A sheet of HfZrVSe6 [P3m1, trigonal] (1 layer) was studied in LDA, where its net spin moment equals 0.2 μB per atom.
The (11-20) facet of Cs2AgGaCl6 [P-3m1, trigonal] (11.1 Å film) was studied in PBE, where its IP equals 5.6 eV.
The (11-20) surface of Y2ClF [R3m] (3.7 Å film) was studied in PET-MAD-S 1.6 (machine-learned potential), where its surface energy γ equals 0.7 J/m2.
Within PBE, Al5P3As2 [Imm2, orthorhombic] is found to have a lattice parameter a of 3.958 Å, a unit-cell parameter b of 19.78 Å, a length of lattice vector c of 5.592 Å, a mass per unit volume of 2.865 g/cm3, a mean nearest-neighbour (NN) spacing of 2.404 Å and a minimum distance between any two atoms of 2.387 Å.
A substitutional B impurity in a sheet of C (carbon) (12.5% B) was studied in PBE, where its separation of the outermost nuclei along the surface normal equals 0.000 Å, its doped-site bond distance d_avg, averaged over the 3 nearest neighbours equals 1.495 Å and its areal strain based on area per atom equals 4.343 %.
Within MACE-MPA-0 (machine-learned potential), Mg2SnGeO6 [R3, rhombohedral] is found to have a polycrystalline transverse sound velocity of 4.060 km/s and an elastic Debye temperature θ_D of 608.4 K.
Substitutional Ge on the Si site (site 1 of 2) in hexagonal palladium silicide (16.7% Ge) was studied in PBEsol, where its density of electronic states g(E) within roughly 0.4 eV on either side of the Fermi level equals 0.223 states/eV per atom.
The (0001) facet of Fe2O3 (iron sesquioxide) [R-3c, rhombohedral] (6.6 Å film) was studied in PBEsol (remark: doubtful), where its largest single-site spin moment (m_max) equals 2.962 Bohr magnetons.
Within PBEsol, Zn substituting for Cd in CdHg2Te3 [Cm] (1 in 5) is found to have a lattice parameter a of 7.935 Å, a unit-cell parameter b of 13.76 Å, a length of lattice vector c of 4.583 Å, a doped-site bond distance d_avg, averaged over the 4 nearest neighbours of 2.654 Å and a relative change in mean atomic volume of -1.360 %.
Within PET-OMAD-S (machine-learned potential), Ga3PAsSb [P3m1, trigonal] is found to have a compression modulus of 61 GPa.
Within WC, Br substituting for S in a sheet of TaS2 (under +1% of biaxial strain in its plane, 1 in 24) is found to have a density of electronic states g(E) within roughly 0.4 eV on either side of the Fermi level of 0.538 states/eV per atom.
Substitutional Sn on the Y site in YF3 (yttrium trifluoride) [Pm-3m, cubic] (1 in 8) was studied in vdW-DF2 (remark: doubtful), where its net spin magnetic moment per cell equals 0.457 Bohr magnetons and its largest single-site spin moment (m_max) equals 0.171 Bohr magnetons.
A neutral Sb-on-Ga antisite defect in GaSb (gallium antimonide) [I-4m2, tetragonal] (32-atom cell, Ga-rich) was studied in SevenNet-0 (machine-learned potential), where its formation energy equals 0.1 eV.
A sheet of SbAsN2 was studied in PBEsol, where its calculated E_g equals 1.8 eV.
Within GFN1-xTB (tight binding), a sheet of ReMoW2S8 is found to have a calculated E_g of 0.0 eV.
Ga3AlN2P2 [Cmm2] was studied in PET-OMat-S (machine-learned potential), where its elastic Debye temperature θ_D equals 512.3 K.
The (010) facet of CsRbAu2Se2 [Amm2, orthorhombic] (14.3 Å film) was studied in HSE06@PBE, where its IP equals 4.7 eV.
The (010) facet of Fe3Co [Cmmm, orthorhombic] (7.9 Å film) was studied in PBEsol, where its surface energy γ equals 2.7 J/m2.
Within PBE+D3(BJ), the (0001) facet of hexagonal germanium oxide (7.7 Å film) is found to have an EA of 5.7 eV.
Within optB88-vdW, YTi3O6 [R3, rhombohedral] (remark: doubtful: it includes the strain energy of another functional's geometry) is found to have an E_f of -3.5 eV per atom.
Within r²SCAN, substitutional Ag on the Cd site in CdZn7S8 [P3m1, trigonal] (1 in 4) is found to have a lattice parameter a of 3.832 Å, a length of lattice vector c of 25.36 Å, a doped-site bond distance d_avg, averaged over the 4 nearest neighbours of 2.473 Å and a relative change in mean atomic volume of -0.419 %.
Ga substituting for Si (3-fold site) in Si2CGe [P3m1] (1 in 18) was studied in r²SCAN, where its lattice parameter a equals 3.451 Å, its length of lattice vector c equals 5.920 Å, its doped-site bond distance d_avg, averaged over the 3 nearest neighbours equals 2.217 Å and its relative change in mean atomic volume equals 0.442 %.
Within RPBE, the (110) facet of CrAu4 [I4/m, tetragonal] (9.2 Å film) is found to have a density of electronic states g(E) within roughly 0.2 eV on either side of the Fermi level of 0.427 states/eV per atom, a spin polarization near E_F of 30.70 % and a largest single-site spin moment (m_max) of 4.061 Bohr magnetons.
A neutral N vacancy (next to 5 Hf and 1 Zr) in Hf4ZrN5 [I4/m] (30-atom cell) was studied in PBEsol, where its density of electronic states g(E) within roughly 0.4 eV on either side of the Fermi level equals 0.317 states/eV per atom.
CdI2-type palladium ditelluride was studied in r²SCAN, where its density of electronic states g(E) within roughly 0.4 eV on either side of the Fermi level equals 0.439 states/eV per atom.
Within r²SCAN, YAl3N4 [Cmmm, orthorhombic] is found to have a calculated E_g of 2.2 eV.
NbWCr2N2 [P4/nmm] was studied in PBE, where its density of electronic states g(E) within roughly 0.4 eV on either side of the Fermi level equals 0.445 states/eV per atom.
Within PBE, the (10-10) facet of wurtzite cadmium(II) sulfide (10.9 Å film) is found to have an IP of 6.0 eV. When CdS (P63mc) is measured, the ionisation energy is 7.21 eV.
Within WC, CoNiAl2 [P4/mmm] (remark: doubtful: it includes the strain energy of another functional's geometry) is found to have an E_f of -0.6 eV per atom.
The (110) facet of Li4NH (lithium nitride hydride) [I41/a, tetragonal] (5.1 Å film) was studied in RPBE, where its calculated E_g (direct) equals 1.623 eV.
Within PET-OMAD-S+D3(BJ) (machine-learned potential), a sheet of Ga2TeSe [P-3m1, trigonal] (2 layers) is found to have a cleavage energy E_cl of 0.5 J/m2.
The (111) surface of FeIr3 [Pm-3m] (6.5 Å film) was studied in PBE (remark: doubtful: it includes the strain energy of another functional's geometry), where its surface energy γ equals 2.3 J/m2.